Calculated properties

| Formula | System | Functional | Remark | Result |
|---|---|---|---|---|
| five-coordinate site of α-AlF3(01-12) | ligand transfer F* + AlCl(CH3)2 → Cl* + AlF(CH3)2, which hands Cl to a top Al atom (originally bonded to 5 F; already with 1 Cl in place of as many F), in-plane supercell area: 1.92 nm2 | rev-vdW-DF2//r²SCAN+rVV10 | not checked against measurements; other bonds change too | adsorption energy before reaction (negative if bound) -1.56 eV |
| heavily doped GaP (F-43m) with 3.12% substitution of Ga by Be ([Be] = 7.7×10²⁰ cm⁻³) | periodic neutral impurities, r2SCAN lattice of the undoped host, spin-orbit coupling neglected | TASK on r²SCAN geometries | not checked against measurements | band velocity relative to the undoped band's (corrected for the array's band folding, at the Fermi surface) 0.99; spectral weight kept by the unfolded band (at the Fermi surface) 99 %; share of the band on Be (at the Fermi surface) 0.7 %; share of the band on the replaced atom before doping (at the Fermi surface) 0.8 % |
| otherwise H-covered Si(111) | band of the antisymmetric B-H stretch of BH2 bonded to Si (one mode per cell) at the reacting site after the step BH3(g) → BH2* + H* (at two neighbouring top atoms (bare Si and bare Si)), 1.2 nm² cell | r²SCAN+rVV10 | not checked against measurements; the product may have lower forms | infrared intensity (per cell, field normal to the surface) 0.0 km/mol |
| w-AlN | silver-for-aluminum substitution (Ag_Al), charge -1, spin 1/2, about C3v symmetry, nucleus: Al with 4 N at 1.89 to 1.91 Å, 7.09 Å from the atom with the most spin | hybrid DFT (HSE06) | the isotropic part lacks core polarization | principal ²⁷Al hyperfine value (smallest in size) 5.79 MHz; principal ²⁷Al hyperfine value (middle in size) 5.79 MHz; principal ²⁷Al hyperfine value (largest in size) 8.84 MHz |